Relaxed structures from a DFT study of randomly placed Si atoms on Fe sites in FeSi2 (P4/mmm); 6.2 per 100 lattice sites, or 19% of the Fe sites, begun with parallel moments

They can include metastable forms, forms that only their symmetry keeps from distorting, and reference structures, such as a clean host or a free molecule. Many lattices were held, and may come from another functional. Learned potentials proposed many of the starting structures, and made any amorphous part.

A periodic cell (52 Fe and 140 Si atoms, net moment 0.1 μB), relaxed in PBEsol with the lattice free:
192
Lattice="-2.6925 8.4702 -10.1903 2.6992 -8.477 -10.1969 -13.5402 -2.8453 0.0036" pbc="T T T"
Si -6.748 -1.073 -19.068
Si -1.336 -1.485 -19.022
Si -9.186 -1.325 -19.012
Si -4.083 -1.349 -19.012
Si -12.288 -4.62 -16.773
Si -12.11 -0.939 -16.785
Si -6.657 -0.89 -16.783
Si -9.268 -4.394 -16.699
Si -4.389 -1.705 -16.682
Si -1.114 -1.481 -16.666
Si -9.771 -1.356 -16.694
Si -1.691 1.384 -16.678
Si -6.802 1.592 -16.671
Si -4.097 1.711 -16.69
Fe -8.154 -6.045 -15.351
Fe -10.775 -5.403 -15.306
Fe -5.264 -5.414 -15.317
Si -5.759 -3.212 -15.308
Fe 0.089 -3.168 -15.277
Si -11.008 -3.072 -15.312
Si -13.377 -2.682 -15.302
Si -8.033 -2.675 -15.335
Fe -2.614 -2.451 -15.308
Fe -13.733 -0.491 -15.307
Fe -8.249 -0.42 -15.29
Si -2.99 -0.202 -15.297
Fe -10.869 0.335 -15.266
Fe -5.271 0.291 -15.269
Fe -5.446 2.965 -15.318
Fe -2.726 3.245 -15.266
Si -9.59 -7.207 -13.993
Si -9.226 -4.377 -14.013
Si -1.343 -4.364 -13.99
Si -3.799 -4.269 -13.925
Si -4.351 -1.753 -13.926
Si -1.126 -1.467 -13.942
Si -9.796 -1.364 -13.938
Si -14.514 1.17 -13.863
Si -9.349 1.448 -13.944
Si -1.692 1.373 -13.92
Si -6.807 1.542 -13.933
Si -4.097 1.704 -13.901
Si -6.822 4.319 -13.857
Si -4.214 4.337 -13.866
Si -12.108 -7.152 -13.845
Si -6.869 -4.812 -13.84
Si -12.268 -4.579 -13.801
Si -6.649 -1.006 -13.827
Si -12.152 -0.89 -13.785
Si -12.116 1.656 -13.845
Si -0.992 -4.402 -11.663
Si -6.811 -4.064 -11.702
Si -9.583 -4.038 -11.742
Si -9.738 -9.797 -11.558
Si -9.365 -7.162 -11.621
Si -6.921 -7.162 -11.602
Si -4.034 -6.853 -11.56
Si -4.092 -1.799 -11.569
Si -12.113 -1.419 -11.554
Si -9.452 -1.377 -11.603
Si -1.326 -1.098 -11.594
Si -9.533 1.37 -11.55
Si -1.201 1.436 -11.604
Si -4.39 1.587 -11.591
Si -14.932 3.9 -11.581
Si -1.398 4.046 -11.557
Si -9.23 4.091 -11.572
Si -1.274 -7.047 -11.55
Si -12.144 -6.932 -11.47
Si -4.233 -4.405 -11.542
Si -12.134 -4.286 -11.494
Si -6.78 -1.402 -11.538
Si -12.051 1.372 -11.497
Si -6.764 1.36 -11.528
Si -12.459 4.111 -11.532
Si -4.126 4.241 -11.528
Si -6.829 4.317 -11.474
Si 1.434 -7.153 -11.442
Fe -8.186 -2.801 -10.311
Fe -8.093 -8.899 -10.177
Fe -2.681 -8.274 -10.199
Fe -10.771 -8.199 -10.212
Fe -5.386 -8.117 -10.217
Fe 0.128 -5.832 -10.169
Fe -10.485 -5.562 -10.19
Fe -5.948 -5.572 -10.16
Si -8.199 -5.409 -10.194
Fe -2.533 -5.389 -10.231
Fe -5.604 -2.969 -10.193
Si -2.453 -3.033 -10.242
Fe -10.766 -2.857 -10.225
Fe -13.336 -2.77 -10.215
Fe -0.236 -2.559 -10.208
Fe -5.196 -0.32 -10.205
Fe -13.476 -0.108 -10.167
Fe -10.784 -0.145 -10.194
Fe -8.078 -0.054 -10.167
Si -2.976 0.127 -10.244
Fe -13.573 2.464 -10.206
Fe -2.726 2.499 -10.211
Fe -8.141 2.563 -10.207
Fe -10.855 3.208 -10.178
Fe -16.051 5.334 -10.195
Si -10.648 5.493 -10.164
Fe -2.752 5.492 -10.219
Si -13.682 5.757 -10.154
Fe -8.3 5.944 -10.186
Fe 0.045 -8.529 -10.135
Fe -5.479 3.056 -10.129
Fe -5.473 5.713 -10.149
Si -12.127 -6.938 -8.871
Si -4.052 -6.816 -8.882
Si -4.238 -4.378 -8.884
Si -12.141 -4.267 -8.872
Si -12.086 1.335 -8.857
Si -9.535 1.354 -8.855
Si -1.199 1.399 -8.861
Si -14.904 3.883 -8.869
Si -1.418 4.035 -8.867
Si -9.797 -9.787 -8.831
Si -9.37 -7.153 -8.782
Si -6.904 -7.151 -8.754
Si 1.385 -7.146 -8.829
Si -1.339 -7.006 -8.837
Si -1.013 -4.346 -8.778
Si -4.057 -1.778 -8.838
Si -12.087 -1.451 -8.83
Si -9.438 -1.415 -8.82
Si -6.766 -1.421 -8.836
Si -1.327 -1.124 -8.813
Si -6.76 1.358 -8.836
Si -4.346 1.529 -8.783
Si -12.456 4.064 -8.821
Si -9.176 4.082 -8.83
Si -4.063 4.234 -8.78
Si -6.8 4.331 -8.806
Si -9.54 -4.01 -8.7
Si -6.885 -4.041 -8.686
Si -1.555 1.124 -6.609
Si -9.581 3.733 -6.6
Si -11.841 -7.251 -6.522
Si -12.185 -4.06 -6.501
Si -4.145 -4.14 -6.5
Si -1.492 -4.099 -6.499
Si -12.009 -1.462 -6.52
Si -9.401 -1.468 -6.462
Si -6.747 -1.451 -6.48
Si -4.109 -1.46 -6.479
Si -12.283 1.234 -6.474
Si -9.392 1.204 -6.481
Si -14.821 1.298 -6.517
Si -4.069 1.297 -6.468
Si -6.658 -7.009 -6.386
Si -9.449 -6.823 -6.441
Si -9.464 -4.168 -6.394
Si -6.793 -4.179 -6.396
Si -1.25 -1.494 -6.414
Si -6.797 1.366 -6.443
Si -4.039 4.104 -6.404
Si -6.477 4.216 -6.436
Fe -8.131 -5.531 -5.053
Fe -5.42 -5.487 -5.085
Fe -10.948 -5.447 -5.082
Si 0.316 -3.002 -5.075
Fe -2.834 -2.802 -5.086
Fe -13.502 -2.569 -5.081
Si -13.734 -0.341 -5.088
Fe -10.765 -0.134 -5.071
Fe -8.066 -0.14 -5.102
Fe -5.383 -0.077 -5.123
Fe -2.677 -0.13 -5.097
Fe -5.329 2.587 -5.059
Fe -2.562 2.634 -5.114
Fe -10.814 -2.788 -5.041
Fe -8.13 -2.837 -5.036
Fe -5.473 -2.782 -5.041
Si -1.274 -1.515 -3.757
Si -9.389 1.222 -3.757
Si -9.473 -4.174 -3.679
Si -6.781 -4.186 -3.683
Si -12.214 -4.076 -3.682
Si -9.403 -1.442 -3.681
Si -6.744 -1.402 -3.694
Si -4.103 -1.423 -3.691
Si -4.061 1.285 -3.709
Si -6.804 1.377 -3.748
Si -12.024 -1.462 -3.629
Si -1.551 1.134 -3.555
Si -1.371 -1.47 -1.355
Si -6.713 -1.094 -1.378
Si -9.187 -1.332 -1.336
Si -4.055 -1.338 -1.336

A periodic cell (52 Fe and 140 Si atoms, net moment 6 μB), relaxed in PBEsol with the lattice free:
192
Lattice="5.6633 -5.4366 10.1842 11.1849 8.0012 -0.0078 -5.7098 8.1457 10.2044" pbc="T T T"
Si 4.219 3.889 1.333
Si 6.949 4.308 1.336
Si 1.406 1.276 1.388
Si 10.055 6.823 1.489
Si 9.821 4.163 3.546
Si 1.323 1.357 3.738
Si 4.326 3.685 3.677
Si 6.804 4.38 3.658
Si 12.575 6.673 3.725
Si 4.116 6.833 3.698
Si 6.943 6.771 3.704
Si 6.982 9.422 3.736
Si 9.779 9.384 3.707
Si 4.115 1.309 3.766
Si 1.174 4.101 3.752
Si 9.85 6.713 3.774
Fe 11.258 5.097 5.047
Fe 8.387 8.022 5.024
Fe 2.727 0.021 5.133
Fe 5.422 -0.018 5.076
Fe -0.099 2.724 5.1
Fe 6.007 2.7 5.098
Fe 2.553 2.797 5.094
Si 8.203 3.028 5.085
Si 2.931 5.105 5.113
Fe 5.16 5.313 5.09
Fe 8.559 5.297 5.077
Fe -0.185 5.421 5.136
Fe 11.196 8.017 5.125
Fe 5.549 8.069 5.057
Fe 8.382 10.764 5.094
Si 6.948 6.722 6.308
Si 4.152 -1.365 6.426
Si 4.151 1.324 6.418
Si 1.417 6.673 6.432
Si 4.205 9.399 6.449
Si 6.976 9.385 6.356
Si 9.748 9.371 6.45
Si 7.01 1.122 6.451
Si 1.338 1.379 6.468
Si 9.601 1.569 6.462
Si 4.292 3.69 6.532
Si -1.478 4.103 6.481
Si 1.182 4.064 6.527
Si 6.787 4.344 6.542
Si 9.788 6.749 6.463
Si 12.566 6.665 6.466
Si 4.138 6.837 6.482
Si 7.087 12.054 6.498
Si 12.76 4.113 6.577
Si 9.847 4.177 6.589
Si 7.286 -1.675 8.622
Si 7.095 6.652 8.624
Si 7.252 9.428 8.645
Si 1.062 9.303 8.69
Si 4.129 -1.417 8.773
Si 4.54 1.019 8.759
Si 9.701 1.213 8.793
Si 1.26 1.399 8.808
Si 7.076 1.546 8.792
Si 15.501 3.945 8.81
Si -1.447 4.087 8.828
Si 4.099 4.227 8.82
Si 12.604 6.646 8.827
Si -1.494 6.722 8.833
Si 9.777 6.707 8.832
Si 1.265 6.752 8.809
Si 3.981 6.837 8.816
Si 4.19 9.261 8.811
Si 9.784 9.378 8.81
Si 12.407 1.414 8.875
Si 12.804 3.9 8.871
Si 1.395 3.996 8.892
Si 6.834 4.028 8.864
Si 9.629 4.31 8.855
Si -4.267 6.722 8.866
Si -1.516 9.441 8.858
Si 4.344 11.75 8.935
Si 6.927 12.05 8.861
Si 5.961 -0.348 10.144
Fe 8.19 -0.031 10.124
Fe 8.098 5.367 10.147
Fe 11.158 7.989 10.134
Fe 8.43 -2.854 10.215
Fe 5.651 -2.599 10.188
Fe 11.009 -0.09 10.174
Fe 2.669 0.124 10.2
Si 3.088 2.381 10.175
Fe 14.213 2.392 10.171
Fe -0.161 2.717 10.232
Fe 8.671 2.709 10.221
Fe 5.313 2.8 10.193
Fe 11.434 5.176 10.218
Fe 14.099 5.302 10.19
Fe -2.882 5.398 10.175
Fe -0.04 5.404 10.174
Fe 2.696 5.55 10.202
Fe 5.459 5.686 10.193
Si 5.878 8.011 10.181
Fe 8.323 8.016 10.244
Fe -2.881 8.071 10.22
Fe -0.174 8.097 10.202
Fe 2.527 8.31 10.209
Fe 5.803 10.293 10.201
Si 2.517 10.65 10.221
Fe 8.376 10.72 10.175
Fe 0.237 10.86 10.205
Fe 5.248 13.424 10.205
Si 2.926 13.626 10.184
Si 10.942 2.903 10.256
Si 9.826 6.684 11.446
Si 12.438 1.437 11.488
Si 7.063 1.505 11.548
Si 15.517 3.944 11.524
Si 1.436 3.971 11.464
Si 6.872 4.024 11.523
Si 12.609 6.672 11.52
Si 4.319 11.755 11.488
Si 6.925 12.053 11.474
Si 4.146 -1.398 11.589
Si 4.553 1.019 11.569
Si 9.658 1.116 11.572
Si 1.258 1.376 11.556
Si 12.835 3.946 11.584
Si -1.455 4.094 11.573
Si 4.127 4.22 11.57
Si 9.593 4.314 11.63
Si -4.268 6.718 11.559
Si -1.501 6.7 11.57
Si 1.257 6.748 11.577
Si 3.996 6.85 11.579
Si 4.203 9.257 11.597
Si -1.526 9.422 11.581
Si 9.785 9.354 11.575
Si 7.291 -1.619 11.699
Si 7.106 6.605 11.702
Si 1.044 9.302 11.724
Si 7.269 9.454 11.746
Si 1.157 4.24 13.766
Si 9.642 6.462 13.751
Si 7.067 12.226 13.787
Si 4.192 -1.327 13.942
Si 1.119 1.124 13.882
Si 7.103 1.228 13.93
Si 4.307 1.396 13.885
Si 4.306 3.889 13.898
Si 7.041 4.006 13.899
Si 9.831 3.979 13.928
Si 3.936 6.419 13.855
Si 12.748 6.633 13.871
Si -1.569 6.795 13.927
Si 9.678 9.574 13.939
Si 3.898 9.67 13.922
Si -1.493 4.065 13.957
Si 7.083 6.613 13.99
Si 1.296 6.778 13.963
Si 6.978 9.049 14.004
Si 1.336 9.264 14.014
Fe 5.795 2.645 15.215
Fe 2.868 0.234 15.258
Si 2.498 2.643 15.253
Fe 8.446 2.712 15.298
Fe 0.162 2.796 15.262
Fe 2.791 5.003 15.277
Fe 8.426 5.323 15.32
Fe -0.096 5.461 15.285
Fe 5.584 5.489 15.324
Fe 11.242 5.46 15.261
Si 10.947 7.76 15.299
Fe 3.049 7.998 15.302
Fe 8.705 7.981 15.321
Fe 7.902 10.651 15.342
Si 5.638 10.827 15.29
Fe 8.301 13.415 15.276
Si 5.298 7.875 15.357
Si 1.31 6.798 16.538
Si 7.014 3.995 16.596
Si -1.479 4.089 16.628
Si 9.709 9.617 16.573
Si 1.153 1.138 16.703
Si 4.297 1.407 16.671
Si 4.321 3.882 16.663
Si 7.096 6.626 16.707
Si 6.988 9.09 16.735
Si 1.164 4.223 16.76
Si 3.908 6.401 16.77
Si 9.669 6.431 16.837
Si 10.006 9.521 18.861
Si 1.401 3.972 19.044
Si 6.899 6.995 19.03
Si 4.158 6.594 19.079
Fe 0.031 2.735 20.359

A periodic cell (52 Fe and 140 Si atoms, net moment 3.4 μB), relaxed in PBEsol with the lattice free:
192
Lattice="-10.8861 -5.6937 -0.0014 5.3989 -8.4555 -10.1669 5.3999 -8.4511 10.1645" pbc="T T T"
Si -4.017 -13.04 -8.764
Si -1.388 -12.679 -8.831
Si 1.258 -9.947 -8.845
Si 3.724 -9.994 -8.72
Si -4.025 -15.418 -6.488
Si 1.613 -12.847 -6.477
Si -1.535 -12.683 -6.475
Si -1.489 -10.195 -6.501
Si -4.171 -9.947 -6.454
Si 1.408 -9.56 -6.497
Si -4.188 -12.743 -6.438
Si 4.021 -12.558 -6.41
Si 4.139 -9.902 -6.402
Si 1.506 -7.056 -6.427
Si 4.144 -7.018 -6.402
Si -1.329 -15.372 -6.329
Fe -5.363 -14.214 -5.061
Fe 5.352 -13.897 -5.122
Fe -0.021 -13.734 -5.062
Fe -2.977 -11.401 -5.103
Si 0.195 -11.379 -5.107
Fe -5.558 -11.275 -5.06
Fe 5.759 -11.226 -5.106
Fe 2.439 -11.031 -5.1
Fe -2.599 -8.765 -5.07
Fe -5.446 -8.541 -5.107
Si -0.309 -8.396 -5.109
Fe 2.939 -8.382 -5.091
Fe -0.105 -6.132 -5.076
Fe 2.674 -5.635 -5.086
Si -2.75 -17.146 -5.038
Fe 2.667 -14.365 -5.037
Fe -2.721 -14.03 -5.031
Si 4.05 -15.651 -3.757
Si 1.173 -15.571 -3.75
Si 3.991 -12.613 -3.791
Si 4.118 -9.946 -3.777
Si 1.392 -9.532 -3.773
Si -4.108 -7.12 -3.841
Si -4.039 -15.438 -3.654
Si -1.348 -15.4 -3.731
Si 1.593 -12.82 -3.689
Si -4.185 -12.708 -3.68
Si -1.517 -12.639 -3.663
Si -1.468 -10.173 -3.662
Si -6.845 -9.889 -3.741
Si -4.159 -9.933 -3.727
Si -1.719 -6.984 -3.66
Si 1.507 -7.034 -3.685
Si 4.14 -7.038 -3.708
Si 1.389 -4.224 -3.736
Si -1.385 -18.632 -3.604
Si 6.622 -12.801 -3.635
Si 6.577 -15.822 -1.464
Si 9.697 -15.419 -1.46
Si 1.591 -9.647 -1.483
Si -6.722 -6.864 -1.529
Si -4.049 -6.825 -1.522
Si 1.486 -18.208 -1.421
Si -1.217 -15.765 -1.412
Si 1.221 -15.482 -1.365
Si 4.004 -15.448 -1.355
Si 3.963 -12.85 -1.376
Si 1.231 -12.754 -1.38
Si 4.041 -10.146 -1.409
Si -6.744 -9.986 -1.405
Si -4.274 -9.995 -1.391
Si -9.303 -7.294 -1.384
Si 3.811 -6.886 -1.405
Si -4.104 -4.237 -1.403
Si -1.774 -18.359 -1.33
Si 3.905 -18.351 -1.309
Si -4.402 -15.6 -1.337
Si -3.808 -12.645 -1.348
Si 6.68 -12.62 -1.349
Si -1.263 -12.389 -1.304
Si -1.533 -9.543 -1.34
Si -1.403 -7.114 -1.305
Si 1.368 -7.014 -1.314
Si -1.321 -4.266 -1.297
Si 1.245 -4.136 -1.339
Fe 2.437 -20.05 -0.02
Si 0.152 -19.67 -0.005
Fe 5.3 -19.728 -0.046
Fe -0.217 -17.433 -0.006
Fe 5.291 -16.993 0.009
Fe 2.606 -16.707 -0.03
Fe -2.882 -16.611 0.011
Fe 8.362 -16.575 -0.003
Si -2.576 -14.294 0.018
Si 7.912 -14.347 -0.003
Fe 5.645 -14.225 0.02
Fe -0.283 -14.095 -0.014
Fe 2.484 -14.068 0.01
Fe -5.414 -11.714 0.009
Fe 5.279 -11.566 0.01
Fe 2.51 -11.352 -0.017
Fe -2.734 -10.983 -0.001
Si 0.166 -10.889 0.032
Fe 2.994 -8.661 0.011
Fe 0.211 -8.597 0.023
Fe -7.671 -8.368 -0.004
Fe -3.22 -8.377 -0.002
Si 5.263 -8.29 0.017
Si -5.441 -8.219 0.017
Fe -8.029 -5.788 -0.028
Fe -0.047 -5.796 0.003
Fe -2.729 -5.697 -0.014
Fe -5.399 -5.591 0.022
Fe 2.648 -5.345 -0.034
Fe -2.775 -3.021 0.007
Fe -0.1 -2.497 -0.021
Si -0.128 -0.259 0.015
Si 1.249 -4.122 1.247
Si 3.921 -18.375 1.286
Si 1.223 -15.504 1.331
Si 3.989 -15.472 1.319
Si 3.971 -12.869 1.327
Si -6.742 -10.009 1.318
Si -1.556 -9.526 1.333
Si -9.289 -7.298 1.343
Si 1.359 -7.005 1.323
Si -1.322 -4.253 1.346
Si -1.765 -18.369 1.383
Si 1.51 -18.208 1.394
Si -1.191 -15.775 1.406
Si -4.409 -15.617 1.391
Si 9.698 -15.399 1.444
Si 1.244 -12.771 1.406
Si -3.806 -12.645 1.361
Si 6.664 -12.638 1.442
Si -1.259 -12.401 1.362
Si 4.041 -10.161 1.375
Si -4.28 -10.005 1.384
Si -1.396 -7.079 1.35
Si 3.783 -6.874 1.403
Si -4.114 -4.219 1.376
Si 6.581 -15.808 1.464
Si 1.603 -9.637 1.519
Si -6.741 -6.842 1.522
Si -4.03 -6.814 1.518
Si 4.37 -12.933 3.65
Si -6.838 -10.138 3.619
Si 1.29 -4.319 3.58
Si -1.447 -18.372 3.724
Si -1.47 -15.596 3.705
Si 1.249 -15.599 3.699
Si -4.108 -15.531 3.726
Si 3.638 -15.427 3.658
Si -4.096 -12.722 3.696
Si -4.235 -9.911 3.726
Si -1.606 -9.864 3.673
Si 4.117 -9.745 3.691
Si 3.991 -7.066 3.712
Si 1.245 -6.923 3.686
Si 1.085 -12.686 3.775
Si 6.736 -12.709 3.795
Si -1.41 -12.648 3.76
Si 1.661 -10.186 3.772
Si -1.35 -7.163 3.771
Si -4.24 -7.089 3.829
Fe -0.08 -14.31 5.012
Fe -5.499 -14.079 5.033
Fe -2.772 -14.104 5.04
Fe -5.52 -11.402 5.038
Fe -2.815 -16.998 5.053
Fe 2.7 -13.733 5.093
Si 3.079 -11.551 5.143
Fe -2.818 -11.266 5.09
Fe 5.331 -11.083 5.142
Fe -0.136 -10.949 5.09
Fe -5.807 -8.7 5.095
Si 0.197 -8.727 5.054
Fe -2.986 -8.552 5.064
Fe 2.532 -8.295 5.091
Fe 2.643 -5.592 5.116
Si -1.438 -15.581 6.346
Si -4.082 -15.507 6.428
Si -4.105 -12.747 6.392
Si -1.422 -12.692 6.368
Si 1.062 -12.718 6.391
Si -4.232 -9.92 6.43
Si 4.002 -7.052 6.391
Si 1.231 -6.938 6.422
Si 4.399 -12.943 6.549
Si 1.617 -10.159 6.477
Si -1.602 -9.855 6.498
Si 4.103 -9.65 6.473
Si -4.041 -13.034 8.729
Si -1.393 -12.679 8.758
Si 3.719 -9.987 8.757
Si 1.263 -9.937 8.826

A periodic cell (52 Fe and 140 Si atoms, net moment 1.9 μB), relaxed in PBEsol with the lattice free:
192
Lattice="-10.8821 -5.6923 -0.0013 5.3969 -8.4531 -10.1574 5.3976 -8.4485 10.1548" pbc="T T T"
Si -4.018 -13.037 -8.756
Si -1.388 -12.675 -8.823
Si 1.257 -9.944 -8.837
Si 3.721 -9.991 -8.713
Si -4.023 -15.414 -6.482
Si 1.612 -12.844 -6.472
Si -1.533 -12.68 -6.47
Si -1.488 -10.192 -6.495
Si 1.407 -9.558 -6.49
Si -4.187 -12.739 -6.433
Si 4.019 -12.554 -6.404
Si -4.17 -9.944 -6.449
Si 4.136 -9.899 -6.396
Si 1.506 -7.053 -6.421
Si 4.142 -7.016 -6.397
Si -1.328 -15.367 -6.324
Fe -5.361 -14.208 -5.056
Fe 5.35 -13.892 -5.118
Fe -0.021 -13.73 -5.057
Fe -2.974 -11.398 -5.099
Si 0.196 -11.377 -5.102
Fe -5.555 -11.278 -5.056
Fe 5.756 -11.222 -5.101
Fe 2.438 -11.028 -5.096
Fe -2.597 -8.762 -5.067
Fe -5.441 -8.54 -5.102
Si -0.31 -8.393 -5.104
Fe 2.937 -8.381 -5.086
Fe -0.106 -6.13 -5.071
Fe 2.671 -5.632 -5.08
Si -2.749 -17.141 -5.033
Fe 2.666 -14.363 -5.033
Fe -2.72 -14.028 -5.027
Si 4.048 -15.647 -3.754
Si 3.99 -12.609 -3.788
Si 4.116 -9.943 -3.773
Si 1.391 -9.53 -3.769
Si -4.108 -7.119 -3.838
Si 1.174 -15.566 -3.746
Si -4.037 -15.433 -3.652
Si -1.347 -15.396 -3.727
Si 1.594 -12.817 -3.686
Si -4.183 -12.705 -3.676
Si -1.516 -12.636 -3.66
Si -1.467 -10.17 -3.659
Si -6.843 -9.886 -3.738
Si -4.157 -9.93 -3.725
Si -1.718 -6.983 -3.657
Si 1.507 -7.031 -3.681
Si 4.138 -7.035 -3.704
Si 1.389 -4.222 -3.732
Si -1.385 -18.627 -3.6
Si 6.62 -12.796 -3.63
Si 6.573 -15.815 -1.464
Si 9.692 -15.414 -1.459
Si 1.589 -9.645 -1.483
Si -6.721 -6.862 -1.53
Si -4.048 -6.824 -1.521
Si 1.486 -18.205 -1.419
Si -1.215 -15.761 -1.411
Si 1.221 -15.478 -1.364
Si 4.003 -15.443 -1.354
Si 1.23 -12.75 -1.379
Si 3.962 -12.845 -1.376
Si 6.677 -12.616 -1.351
Si 4.039 -10.142 -1.407
Si -6.741 -9.983 -1.405
Si -4.271 -9.993 -1.39
Si -9.301 -7.293 -1.382
Si 3.811 -6.884 -1.404
Si -4.103 -4.238 -1.402
Si -1.774 -18.354 -1.329
Si 3.903 -18.347 -1.308
Si -4.4 -15.595 -1.335
Si -3.807 -12.641 -1.347
Si -1.261 -12.388 -1.303
Si -1.534 -9.541 -1.34
Si -1.403 -7.111 -1.304
Si 1.369 -7.012 -1.312
Si -1.321 -4.265 -1.296
Si 1.246 -4.134 -1.338
Fe 2.436 -20.045 -0.021
Si 0.151 -19.665 -0.005
Fe 5.299 -19.723 -0.046
Fe -0.216 -17.429 -0.007
Fe 5.291 -16.987 0.008
Fe 2.605 -16.703 -0.03
Fe -2.881 -16.606 0.011
Fe 8.355 -16.568 -0.004
Si -2.573 -14.29 0.018
Si 7.907 -14.342 -0.002
Fe 5.641 -14.22 0.019
Fe -0.283 -14.092 -0.013
Fe 2.483 -14.063 0.01
Fe -5.411 -11.711 0.009
Fe 5.275 -11.561 0.011
Fe 2.51 -11.347 -0.017
Fe -2.729 -10.981 -0.001
Si 0.163 -10.886 0.031
Fe 2.993 -8.658 0.011
Fe 0.21 -8.593 0.023
Fe -7.669 -8.367 -0.003
Fe -3.219 -8.376 -0.002
Si 5.261 -8.287 0.018
Si -5.437 -8.217 0.016
Fe -8.028 -5.785 -0.028
Fe -0.046 -5.794 0.003
Fe -2.727 -5.697 -0.014
Fe -5.396 -5.589 0.022
Fe 2.647 -5.342 -0.035
Fe -2.776 -3.023 0.007
Fe -0.103 -2.497 -0.021
Si -0.13 -0.259 0.014
Si 1.25 -4.119 1.246
Si 3.919 -18.371 1.284
Si 1.223 -15.5 1.329
Si 3.987 -15.467 1.319
Si 3.969 -12.865 1.327
Si -6.739 -10.007 1.319
Si -1.556 -9.522 1.332
Si -9.287 -7.296 1.34
Si -1.396 -7.076 1.349
Si 1.359 -7.002 1.321
Si -1.321 -4.252 1.345
Si -1.765 -18.364 1.382
Si 1.51 -18.204 1.393
Si -1.19 -15.771 1.405
Si -4.408 -15.612 1.39
Si 9.693 -15.394 1.444
Si 1.243 -12.768 1.404
Si -3.804 -12.641 1.359
Si 6.661 -12.633 1.443
Si -1.257 -12.4 1.362
Si 4.039 -10.157 1.374
Si -4.278 -10.002 1.383
Si 3.782 -6.872 1.402
Si -4.114 -4.219 1.376
Si 6.577 -15.801 1.463
Si 1.602 -9.636 1.518
Si -6.739 -6.841 1.522
Si -4.029 -6.814 1.517
Si 4.367 -12.929 3.647
Si -6.835 -10.135 3.613
Si 1.29 -4.317 3.576
Si -1.446 -18.366 3.721
Si -1.469 -15.593 3.7
Si 1.248 -15.596 3.696
Si -4.106 -15.527 3.723
Si 3.638 -15.423 3.655
Si -4.093 -12.718 3.692
Si -4.233 -9.908 3.723
Si -1.605 -9.86 3.67
Si 4.115 -9.741 3.688
Si 3.989 -7.063 3.708
Si 1.245 -6.92 3.682
Si 1.084 -12.682 3.77
Si 6.733 -12.704 3.793
Si -1.409 -12.644 3.756
Si 1.659 -10.183 3.767
Si -1.349 -7.161 3.768
Si -4.238 -7.087 3.826
Fe -2.818 -16.991 5.048
Fe -0.079 -14.303 5.007
Fe -5.498 -14.073 5.029
Fe -2.771 -14.101 5.035
Fe -5.519 -11.398 5.034
Si 0.197 -8.724 5.049
Fe 2.698 -13.729 5.088
Si 3.078 -11.547 5.137
Fe -2.818 -11.263 5.086
Fe 5.327 -11.078 5.137
Fe -0.137 -10.945 5.085
Fe -5.805 -8.699 5.09
Fe -2.985 -8.551 5.06
Fe 2.531 -8.292 5.085
Fe 2.643 -5.591 5.111
Si -1.437 -15.577 6.342
Si -4.081 -15.502 6.423
Si -4.103 -12.744 6.386
Si -1.421 -12.689 6.362
Si 1.062 -12.714 6.385
Si -4.231 -9.918 6.426
Si 4 -7.051 6.385
Si 1.23 -6.935 6.416
Si 4.396 -12.939 6.542
Si 1.616 -10.157 6.47
Si -1.602 -9.851 6.491
Si 4.1 -9.647 6.467
Si -4.041 -13.03 8.721
Si 3.716 -9.983 8.749
Si -1.394 -12.676 8.75
Si 1.263 -9.934 8.817
